Simulation summary

Formula & System & Method & Remark & Charge state stable throughout the band gap of amorphous InGaZnO₄ [e] \\
\hline
model 2 of the a-SiO₂/a-InGaZnO₄ interface with a nearby O vacancy and added Cl & in the amorphous InGaZnO₄, 3.2 Å away from interface 1 & HISS & one site in one model; shallow levels aren't counted & 1 \\